{"compound": "BaBi3", "space_group": "Pm-3m", "method": "PBEsol + Boltzmann transport with electron-phonon scattering", "remark": "the same calculation in r2SCAN missed its lab check on Hall coefficients for a constant mean free path; without dispersion, so weakly bound layers or chains may lie too far apart; the lattice has imaginary phonons at 295 K in one or more functionals", "ordinary low-field Hall coefficient R_H at 295 K (negative for electrons) [×10⁻¹⁰ m³/C]": 2.53, "phonon-limited Hall mobility μ_H at 295 K [cm2/V·s]": 6.4}